| Compound | Symmetry | Case | Method | Result |
|---|---|---|---|---|
| La2ZnCrO6 | R-3 | - | PBEsol | magnetization M 0.20 μ_B/atom |
| monoclinic Cs2PdSb2 | C2/c, No. 15 | copper replacing palladium (Cu_Pd), 1/6 substitution | r²SCAN | theoretical largest gap near EF 0.951 eV; theoretical energy of the lowest unoccupied state relative to the highest occupied state 0.000 eV |